transition-state theory on optB88-vdW//r²SCAN+rVV10 predicts that SiHCl3 adsorbed on a-Al2O3 with a surface OH coverage of 7.2 per nm² (surface cell area 1.11 nm², p = 10 Pa) (remark: not checked against measurements; includes a surface proton's move; one patch of a glass that a learned potential made; the slab has a lower form) has a log10 of the equilibrium fractional coverage by the intact molecule, ignoring reactions (250 °C) of -4.9.

optB88-vdW//rev-vdW-DF2 predicts that Cu(P(CH3)3) adsorbed on Al-terminated θ-CuAl2(001) precovered with 10.9 Al per nm² (1.46 nm² of surface per periodic cell) (remark: the same calculation in rev-vdW-DF2 missed its lab check on clean surfaces) has a formation energy (against Cu(s), CH4(g), PH3(g) and H2(g)) of -0.38 eV and a change in adsorption energy from the clean surface (positive if weaker) of -0.41 eV.

DFT (PBEsol) predicts that polar orthorhombic Hf0.5Zr0.5O2 (space group Pca2_1) with 12.5% of the cations replaced by La and 12.5% by Nb (σ = 0, Hf12Zr12La4Nb4O64 SQS (one configuration), homogeneous P reversal through P4_2/nmc) (remark: the same calculation in r2SCAN+rVV10 missed its lab check; real films switch at far lower fields) has an intrinsic coercive field from the path's steepest slope (forward) of 5.7 MV/cm and an intrinsic coercive field from the path's steepest slope (backward) of 8.7 MV/cm.

r²SCAN+rVV10 predicts that polar orthorhombic (Pca21) HfO2 with Al on 6.25% of the cation sites, compensating vacancies on 1.56% of the O sites and uncompensated vacancies on 3.12% of the O sites (stress-free, one quasi-random Hf30Al2O61 cell, single domain, axis 1 the long one and 3 along the polarization as counted from fluorite) (remark: not checked against measurements) has an elastic constant C44 of 85 GPa, an elastic constant C55 of 79 GPa and an elastic constant C66 of 117 GPa.

r²SCAN+rVV10 gives polar orthorhombic (Pca21) Hf0.5Zr0.5O2 with C on 12.5% of the cation sites (stress-free, one quasi-random Hf14Zr14C4O64 cell) an effective coordination number of C of 3.0, a mean bond length of C of 1.286 Å, an effective coordination number of Hf of 6.3, a mean bond length of Hf of 2.117 Å, an effective coordination number of Zr of 6.2 and a mean bond length of Zr of 2.128 Å.

ωB97M-V//r²SCAN+rVV10 gives SiH3Cl adsorbed on clean Si(100)-(2×2), primitive cell, buckled dimers (associative (non-dissociative) adsorption at 0.85 nm⁻²) (remark: the same calculation in r2SCAN+rVV10 missed its lab check; at best metastable, as a reacted form is lower in r2SCAN+rVV10) an adsorption energy (negative if bound) of -0.63 eV.

harmonic transition-state theory on optB88-vdW//rev-vdW-DF2 gives loss of one F atom from adsorbed SiF2I to the surface, forming SiFI* and F*, on Si-terminated TiSi2 (C54) (111) (remark: the same calculation in rev-vdW-DF2 missed its lab check on barriers) a log10 of the forward rate constant in s⁻¹ (200 °C) of 7.2, a log10 of the forward rate constant in s⁻¹ (300 °C) of 8.2, a log10 of the forward rate constant in s⁻¹ (400 °C) of 8.8 and a log10 of the backward rate constant in s⁻¹ (300 °C, per site at unit coverages) of 11.2.

PBE0-D3(BJ) predicts that the gas-phase reaction SbH2(NH2) → SbH2 + NH2 has a Sb-N distance to the leaving ligand in the reactant of 2.038 Å, a total Wiberg-Mayer bond order to the leaving ligand of 0.91, a relaxed force constant of the bond that breaks of 242 N/m, a Bader charge on the leaving ligand in the reactant of -0.51 e and an electronic dissociation energy to unrelaxed fragments of 267 kJ/mol.

DFT-LDA predicts that rutile TiO2 with 1 Zr for Ti in 8 formula units ((001) film at 0% biaxial strain, space group C2/m, the ideal rutile cell's axes a ≤ b) (remark: not checked against measurements) has a lattice constant a of 4.589 Å, a lattice constant b of 4.589 Å, a lattice constant c of 2.960 Å, a volume per formula unit of 31.17 Å³ and a largest deviation of a cell angle from 90° of 0.5 degrees.

LAK on r²SCAN geometries predicts that a Zn atom (neighbours O at 1.88, 1.89 and 1.89 Å; nearest metal In at 3.08 Å; 2.48 Å from the defect) at an O vacancy (charge +1; the missing O was bonded to 1 In and 3 Zn; nearest metals In at 2.0 Å, Zn at 2.4 Å, Zn at 2.5 Å, Zn at 2.7 Å and Zn at 3.7 Å) in a-In–Ga–Zn–O with cation ratio In:Ga:Zn = 5:1:6 (remark: not checked against measurements; a learned potential made the glass; the isotropic part lacks core polarization; this form is never the stable one in HSE06) has an isotropic ⁶⁷Zn hyperfine coupling of -13.9 MHz, a principal ⁶⁷Zn hyperfine value (smallest in size) of -10.4 MHz, a principal ⁶⁷Zn hyperfine value (middle in size) of -14.6 MHz and a principal ⁶⁷Zn hyperfine value (largest in size) of -16.6 MHz.

RPBE ΔSCF on r²SCAN+rVV10 geometries predicts that a Cl atom (in Cl2Mo; bonded to Mo, and to Ru of the surface; one of 2 alike) of the adsorbed product of the step MoCl3* → MoCl2* + Cl* (earlier: MoCl5 dissociates at its bond to Cl, then the fragment gives Cl to the face) on bare Ru(0001) (coverage 0.99 per nm²) (remark: its lab check passed, but had no case like this; the product may have lower forms) has a core-level Cl 2p3/2 binding energy (from the Fermi level, calibrated to one measured line) of 198.74 eV.

r²SCAN on r²SCAN+rVV10 geometries gives the reaction Si-O + HF → Si-F + H-O of one molecule with one Si-O bond in organosilicate glass (SiCOH) with 25% of the bridging O atoms replaced by CH2 (Si32C16O48H32 supercell) (averaged over 3 representative bonds) (remark: barely checked against measurements; the glass is a bond-switching model; probably about 0.2 eV too low, to judge by coupled cluster on molecules) a transition-state energy (relative to the free gas and the empty glass) of 1.15 eV and an activation barrier (from the molecule's lowest state beside the bond) of 1.52 eV.